DFT results

crystal, system, method, remark, result
OH-terminated α-cristobalite SiO₂(101) with 4.9 OH nm⁻² as single silanols, "reaction O-As(NMe2)2* + H2O → O-As(NMe2)(OH)* + HNMe2 (co-reactant's ligand exchange; following O-H* + As(NMe2)3 → O-As(NMe2)2* + HNMe2; the grafted As is bonded to one O of the surface), A_cell = 1.63 nm²", HSE06-D3(BJ)//r2SCAN+rVV10, not checked against measurements; includes a rearrangement after desorption, volatile by-product desorption energy -0.32 eV
F-terminated Si(111) with one F per top-layer Si atom, "etch step (*Si)3Si• + PF5(g) → (*Si)3SiF + PF4(g) (the dangling bond taking F from PF5), 1.15 nm² slab cell", RPBE//r2SCAN+rVV10, not checked against measurements, ΔE_des of the gaseous product -0.13 eV